Simulation summary

Calculations on gaseous Te(OH)(OtBu) (name: (tert-butoxo)(hydroxo)tellurium) with binary-encounter-Bethe (BEB) theory on G0W0 levels//ωB97X-D3(BJ) (remark: not checked against measurements) yield a total electron-impact ionization cross section at 10 eV of 0.579 Å², a total electron-impact ionization cross section at 12 eV of 1.35 Å², a total electron-impact ionization cross section at 15 eV of 3.45 Å², a total electron-impact ionization cross section at 20 eV of 7.93 Å², a total electron-impact ionization cross section at 30 eV of 14.3 Å² and a total electron-impact ionization cross section at 50 eV of 19.5 Å².